Task: estimate the r²SCAN result for an O atom (bonded to 1 In, 1 Ga and 1 Zn; 2.72 Å from the defect) at an O vacancy (charge 0; the missing O was bonded to 2 In, 1 Ga and 1 Zn; nearest metals Zn at 1.8 Å, Ga at 1.9 Å, In at 2.6 Å, In at 2.6 Å and Ga at 3.3 Å) in amorphous InGaZnO4 of low density (4.75 g/cm³) (remark: such values missed their lab check; a learned potential made the glass; the sign means little, as η is near 1).
Answer: C_Q(¹⁷O) 3.99 MHz and quadrupolar asymmetry 0.98